Compound	Space group	Case	Method	Remark	Result
CoCrO4 (cobalt chromate)	C2/c	Nb replacing Cr, on 1 of 6 sublattice sites	PBEsol	doubtful: the cell isn't fully relaxed	electronic density of states near the Fermi level (within about 0.4 eV) 0.470 states/eV per atom; spin polarisation near the Fermi level 18.01 %; net spin magnetisation per cell 2.843 μ_B; maximum spin magnetic moment on a single atom 0.537 μ_B
MgCr5Se8	F-43m	-	PBEsol	doubtful: the average over energy may be far from the value at the Fermi level itself, and can even change the other way	electronic density of states near the Fermi level (within about 0.4 eV) 0.304 states/eV per atom